Simulation summary

α-AlF3(01-12) at its sixfold site, ligand transfer F* + TiCl4 → Cl* + TiFCl3, which hands Cl to a top Al atom (originally bonded to 6 F; already with 1 Cl in place of as many F), 1.92 nm² cell by r2SCAN+rVV10 (remark: the ligand ends on another atom) -> Cl-Al distance after reaction between the atoms meant to be bonded 4.62 angstrom